Simulation summary

YAG (Al5Y3O12), Fe_i center; HSE; nearest-neighbour Fe–O distance, charge state +4: 1.74 Å; nearest-neighbour Fe–O distance, charge state +3: 1.77 Å; nearest-neighbour Fe–O distance, charge state +2: 1.82 Å; nearest-neighbour Fe–O distance, charge state +1: 1.85 Å; nearest-neighbour Fe–O distance, charge state 0: 2.11 Å; nearest-neighbour Fe–O distance, charge state -1: 1.85 Å